| Compound | Space group | System | Method | Remark | Result |
|---|---|---|---|---|---|
| the gas-phase dissociative ionization e⁻ + InCl2(dmp) → InCl(dmp)⁺ + Cl + 2 e⁻ | - | dmp: 3-dimethylaminopropyl | PBE0-D3(BJ)//ωB97X-D3(BJ) | not checked against measurements | 0 K thermochemical threshold energy 9.99 eV |
| low-density a-InGaZnO4 model with ρ = 5.53 g·cm⁻³ | - | In atom (bonded to 5 O; to 6 O without the defect; 2.59 Å from the defect) at an O vacancy holding one H (charge +1; as H on metal; the missing O was bonded to 2 In, 1 Ga and 1 Zn; nearest metals Ga at 1.8 Å, In at 2.2 Å, In at 2.6 Å, Zn at 3.6 Å and Zn at 3.7 Å) | r2SCAN meta-GGA | not checked against measurements; a learned potential made the glass; includes a lasting rearrangement of the glass; without the cell's charged background, about 0.2 eV higher per unit of positive charge; with the core hole its sign may differ | In 1s XPS binding energy shift (initial-state approximation) referenced to the mean of all In sites in the defect-free film -0.15 eV; change in the atom's initial-state In 1s binding energy on introducing the defect 0.07 eV |
| the reaction HCN* → CN* + H* on Rh(111) | - | - | optB88-vdW//rev-vdW-DF2 | not checked against measurements | ΔrE for separately adsorbed species 0.05 eV |
| intermediate in the aqueous oxidation of the Ga-As bond of GaCl2(H2O)-AsH2 (a cluster model of GaAs) by H2O2 | - | 3 further explicit waters, etchant at 1 mol/L, multistep oxidation; at this point: with the bond whole and no new group other than water on the metal after the oxidant has split | ωB97M-V/SMD//B3LYP-D4 | - | WBI of the Ga–As bond to the leaving group 0.68; IAO charge on the central Ga atom 0.84 e; intrinsic atomic orbital (IAO) charge of the departing arsenic 0.86 e |
| N on O's site in amorphous In-Ga-Zn oxide (In:Ga:Zn = 3:1:1) | - | at an O site originally bonded to In at 2.12 Å, In at 2.24 Å, In at 2.34 Å, In at 2.37 Å | HSE06 (relaxed in HSE06) | a learned potential made the glass; not checked against measurements, and a related check on crystals missed; the RPA puts such levels lower in energy; one site in one model; includes a lasting rearrangement of the glass | Ec − ε(+1/-1) 0.37 eV |
| alpha-quartz SiO2 | P3221 | F on O's site next to interstitial F, charge -1, spin 1/2, about C1 symmetry, nucleus: O with 2 Si at 1.61 to 1.65 Å, 1.65 Å from the atom with the most spin | PBEsol on HSE06 geometries | this charge is never the stable one | ¹⁷O hyperfine coupling (Axx + Ayy + Azz)/3 -58.5 MHz; axial component of the ¹⁷O hyperfine tensor, (A∥ − A_iso)/2 -4.01 MHz; ¹⁷O NQCC -5.44 MHz; net spin within the atom's Voronoi cell 0.029 electrons |
| polar orthorhombic Hf0.5Zr0.5O2 (space group 29) with cation-site Al at 6.25% and compensating O vacancies on 1.56% of the O sublattice | - | (111) film at -1% biaxial strain, one quasi-random Hf15Zr15Al2O63 cell | r2SCAN+rVV10 | - | mean Al charge state from Bader partitioning, positive for electron loss 2.59 e; mean Hf charge state from Bader partitioning, positive for electron loss 2.73 e; mean Zr charge state from Bader partitioning, positive for electron loss 2.69 e; mean O charge state from Bader partitioning, positive for electron loss -1.37 e |
| W(110) (clean surface) | - | reaction Mo(C6H6)2 → C12H11Mo* + H* (by C-H scission) at a full inhibitor layer of acetylacetone (enol) (bound by Hacac → C5H7O2* + ½ H2; 2.7 per nm²), 1.48 nm² cell | r2SCAN+rVV10 | not checked against measurements; a structure isn't fully relaxed; the top may be a constrained point on the way into the layer | ETS relative to the separated reactants 2.71 eV; TS energy on the inhibited surface relative to that on the uninhibited surface, each at its best site 6.55 eV |
| isolated system of one neutral aluminum atom and one neutral manganese atom | - | lowest electronic state found | scalar-relativistic r2SCAN | - | highest occupied one-electron energy level at an internuclear separation of 1 Å -3.50 eV; highest occupied one-electron energy level at an internuclear separation of 1.1 Å -3.22 eV; highest occupied one-electron energy level at an internuclear separation of 1.2 Å -3.68 eV; highest occupied one-electron energy level at an internuclear separation of 1.3 Å -3.86 eV; highest occupied one-electron energy level at an internuclear separation of 1.4 Å -4.00 eV; highest occupied one-electron energy level at an internuclear separation of 1.5 Å -4.14 eV |
| gaseous HfMe | - | name: methylhafnium | ωB97M-V//ωB97X-D3(BJ) | not checked against measurements | vertical electron affinity (VEA) -0.06 eV |
| Si(100)-(2×1):H,OH with one of each on every dimer and all OH along the same edge of the row | - | O atom (in C3H6O2; bonded to C, and to Si of the surface) of reacted EtCOOH (inserted into a surface Si-Si bond), coverage 0.85 per nm² | r2SCAN ΔSCF on r2SCAN+rVV10 geometries | other products may be lower | O 1s BE (vs. E_vac of the adsorbate-free surface, one-point calibration to experiment) 536.35 eV |
| GaN | P63mc | ordered In-for-Ga substitution (1 per 2 Ga sites), wurtzite structure, neutral GaInN2 cell of symmetry P3m1, In fills whole (0001) planes, in tension along [0001], other stresses relaxed | HSE06 on r2SCAN geometries | on a coarse k-mesh that may miss the band edges | HOMO–LUMO gap at the maximum r2SCAN stress (zero if the dopant introduces carriers) 0.00 eV |
| amorphous oxide with a metal composition of In:Ga:Zn = 2:3:1 | - | O atom (bonded to 1 In, 1 Ga and 1 Zn; to 1 In, 2 Ga and 1 Zn without the defect; 3.50 Å from the defect) at interstitial H (charge -1; as a hydroxyl; nearest metals Ga at 2.5 Å, Ga at 2.6 Å, Ga at 2.6 Å, In at 2.9 Å and In at 2.9 Å) | HSE06 on r2SCAN geometries | such values missed their lab check; a learned potential made the glass; it may ionize in a larger cell; metals trap two of the electrons, and in HSE06 such forms are almost never as stable as charge +1 | ¹⁷O quadrupolar coupling constant C_Q 2.78 MHz |
| addition reaction WOF4 + SiH4 → WH(SiH3O)F4 in the gas phase | - | - | transition-state theory with Eckart tunneling on PBE0-D3(BJ)//ωB97X-D3(BJ) | not checked against measurements; may be far slower at low pressure | log10 of the high-pressure-limit rate constant (cm³ molecule⁻¹ s⁻¹) at 100 °C -27.5; log10 of the high-pressure-limit rate constant (cm³ molecule⁻¹ s⁻¹) at 200 °C -24.4; log10 of the high-pressure-limit rate constant (cm³ molecule⁻¹ s⁻¹) at 300 °C -22.4; log10 of the high-pressure-limit rate constant (cm³ molecule⁻¹ s⁻¹) at 400 °C -20.9 |
| SnF4 (001) surface | - | top Sn atom (originally bonded to 6 F) carrying 2 SCH3 (the surface has 2 F fewer), 1.65 nm² cell | r2SCAN+rVV10 | a state may be metastable | Bader charge of the Sn atom 2.34 e; total Bader charge on the ligands -0.46 e; Sn atom outward displacement 0.42 Å; shortest Sn–surface bond length 2.09 Å; remaining surface coordination of the Sn atom, ligands excluded 3 |
| ZnSe | - | sodium at the zinc position | HSE06 hybrid DFT | - | dNN(Na–Se) at q = 0 2.64 Å; displacement of Na from the lattice site in charge state 0 0.16 Å |
| AlNi | Pm-3m | N atoms randomly occupying interstitial sites, 11.8 per 100 lattice sites | DFT (PBEsol) | - | shortest N–N distance 2.68 Å; closest N···Al contact 1.83 Å; closest N···Ni contact 1.85 Å; shortest Al–Al distance 2.62 Å; closest Al···Ni contact 2.26 Å; shortest Ni–Ni distance 2.30 Å |
| isolated system of one neutral zirconium atom and one neutral tin atom | - | lowest electronic state found, spin-unrestricted | scalar-relativistic r2SCAN | - | mean-square total spin ⟨S²⟩ at a distance of 0.3 Å 6.01; mean-square total spin ⟨S²⟩ at a distance of 0.35 Å 6.01; mean-square total spin ⟨S²⟩ at a distance of 0.4 Å 2.01; mean-square total spin ⟨S²⟩ at a distance of 0.45 Å 1.25; mean-square total spin ⟨S²⟩ at a distance of 0.5 Å 12.02; mean-square total spin ⟨S²⟩ at a distance of 0.6 Å 2.02 |
| silicon nitride wet-etch step in which aqueous HF with H3PO4 breaks the Si-N bond of the model cluster Si(NHSiH3)2(OH)-NHSiH3 | - | 3 further explicit waters, etchant at 1 mol/L, its parts already together, associative path | LC-ωPBE-D3(BJ)/SMD//B3LYP-D4 | this method missed its lab check | complexation free energy at 25 °C (reactant complex minus separated reactants) 23.7 kJ mol⁻¹; G_rel of the 1st TS (forming Si–O bond, 25 °C, zero at separated reactants) 43.2 kJ mol⁻¹; relative Gibbs energy of intermediate 1 (adduct, 25 °C, separated reactants = 0) 12.1 kJ mol⁻¹; G(TS2) − G(separated reactants) for H transfer at 25 °C 21.6 kJ mol⁻¹; Gibbs energy ΔG of the 2nd intermediate (addition complex) relative to the infinitely separated reactants at 25 °C 12.3 kJ mol⁻¹; ΔG of TS3 vs. separated reactants (Si-F bond forming, 2 H transfers, 25 °C) 26.9 kJ mol⁻¹ |
| vacuum-separated HfO2 (210) slab containing 7 cation planes and constructed from the antipolar orthorhombic structure (space group Pbca) | - | indexed on a 10.0 × 5.2 × 5.0 Å cell, bare | r2SCAN+rVV10 | this method missed its lab check | relative change in interlayer spacing from the bulk value for cation layers 1 and 2 (layer 1 at the face with the higher vacuum level) -11.3 %; relative change in interlayer spacing from the bulk value for cation layers 2 and 3 (layer 1 at the face with the higher vacuum level) 7.1 %; relative change in interlayer spacing from the bulk value for cation layers 3 and 4 (layer 1 at the face with the higher vacuum level) -1.0 %; relative change in interlayer spacing from the bulk value for cation layers 4 and 5 (layer 1 at the face with the higher vacuum level) -2.8 %; relative change in interlayer spacing from the bulk value for cation layers 5 and 6 (layer 1 at the face with the higher vacuum level) 7.4 %; relative change in interlayer spacing from the bulk value for cation layers 6 and 7 (layer 1 at the face with the higher vacuum level) -17.3 % |
| gas-phase dissociation Hf(NMe2)4 → Hf(NMe2)3 + NMe2 | - | - | r2SCAN-D4//ωB97X-D3(BJ) | not checked against measurements | 0 K bond dissociation energy 3.84 eV |
| Al–N(CH3)2 bond cleavage in Al(N(CH3)2)2F* giving Al(N(CH3)2)F* + N(CH3)2* on the Al termination of Al3Ti(110) | - | - | rev-vdW-DF2 | this method puts whole depositions too far uphill | ΔrE for separately adsorbed species 0.15 eV |
| the gas-phase dissociative ionization e⁻ + Mo(NtBu)2Cl → Mo(NtBu)2⁺ + Cl + 2 e⁻ | - | - | PBE0-D3(BJ)//ωB97X-D3(BJ) | not checked against measurements | 0 K thermochemical threshold energy 10.89 eV |
| 3C-SiC | - | boron at the carbon position, 3C polytype, charge 0, spin 1/2, about C1 symmetry | DD-PBE0 on HSE06 geometries | - | integrated spin density summed over all B sites 0.31 electrons; integrated spin density summed over all C sites 0.48 electrons; integrated spin density summed over all Si sites 0.21 electrons |